Computed values

Compound, Space group, Theory, Lightness (L*), a* (CIELAB colour), CIELAB b*, Chroma in the CIE L*a*b* colour space
pyrochlore Y2Rh2O7, -, r2SCAN, 52, -1, -10, 10
MoPd2Au, R-3m, r2SCAN, 83, 2, 1, 2
Nb2Si, P-62m, r2SCAN, 81, -5, 9, 10
ScMgPt6, P4/mmm, r2SCAN, 80, -2, -12, 12
CmPd3, Pm-3m, r2SCAN, 70, -3, -9, 10
Y2Pt4AuSi3, P-4m2, r2SCAN, 72, 8, 9, 12
CaRh3Ge6, Cmcm, r2SCAN, 75, 2, 0.00, 2
CuAu5Al4, Immm, r2SCAN, 85, -1, 2, 2
Y4Au2Zn, R-3m, r2SCAN, 72, 4, 13, 13
CaMg4Ag2, P42/mnm, r2SCAN, 91, 0.00, 0.00, 0.00
Y3CuAu3, Imm2, r2SCAN, 85, -8, 20, 21
YRhSn, Pnma, r2SCAN, 74, -4, -2, 4
ScIrGa, P-62m, r2SCAN, 71, 3, -11, 11
Ti2Pd2In, P4/mbm, r2SCAN, 81, -1, 4, 4
Hf3Nb3Al2, Pmmm, r2SCAN, 80, 0.00, 1, 1
ordered Mg0.625Zn0.375, Cmmm, r2SCAN, 94, 0.00, 0.00, 0.00
K2LiTlSb2, Ibam, r2SCAN+rVV10, 64, 4, 1, 4
TiCrMn2, P4/mmm, r2SCAN, 71, 3, 2, 4
PdPt3Zn4, I4/mmm, r2SCAN, 80, 0.00, 6, 6
TiMo2, Fmmm, r2SCAN, 82, 0.00, 4, 4
YNbPt6, P4/mmm, r2SCAN, 82, -2, -1, 2
Sc2MgCu, P4/mmm, r2SCAN, 80, -3, 11, 11
Ag3AuIn2, Cmmm, r2SCAN, 92, -1, 3, 3
Mg2Pt3Al9, Cmcm, r2SCAN, 81, 0.00, 0.00, 1
Ti5Si2Te, I4/mcm, r2SCAN, 75, -2, 5, 5
HfNiAuAl, P-3m1, r2SCAN, 72, 1, 0.00, 1
WPt8Zn2, C2/m, r2SCAN, 84, -1, 1, 1
MgPd9Al2, P4/mmm, r2SCAN, 84, -2, 3, 4
Y3Ni2In4, P-6, r2SCAN, 79, 0.00, 4, 4
SrCu4AsP2, P4/mmm, r2SCAN, 66, 0.00, -8, 8
Zr3Te4S2, P3m1, r2SCAN+rVV10, 69, 6, 19, 20
Pd6PtAg, P4/mmm, r2SCAN, 86, 1, 3, 3